- monoclinic Ca2PdAlO6 (space group P21/c, #14): HSE06 calculated band gap 0.00 eV
- AlF3 (space group Cmmm): HSE06 calculated band gap 10.05 eV [expt.: AlF3 (R-3c): band gap 11.0 eV (approximate value)]
- triclinic PbBeCrF6 (space group P1, #1): HSE06 calculated band gap 3.92 eV
- monoclinic Sc2Fe2C3 (space group C2/m, #12): r²SCAN calculated band gap 0.00 eV
- orthorhombic Y2Pd3 (space group Cmce, #64): r²SCAN calculated band gap 0.00 eV
- K3Tm(PO4)2 (space group P21/m): r²SCAN (remark: 4f levels left out) calculated band gap 6.05 eV
- monoclinic HfZr2Fe2Pd2As4 (space group Pm, #6): HSE06 calculated band gap 0.00 eV
- orthorhombic Li(NH3)2NH2 (space group C2221, #20): HSE06 calculated band gap 4.19 eV
- SrCa8Bi6 (space group R-3): HSE06 calculated band gap 1.21 eV
- Ag3BiCl7 (space group Cm): HSE06 calculated band gap 0.89 eV
- triclinic ordered AgTe0.5Se0.5 (space group P1, #1): HSE06 calculated band gap 0.00 eV
- Li3SmDy2Se6 (space group C2/m): HSE06 (remark: 4f levels left out) calculated band gap 2.29 eV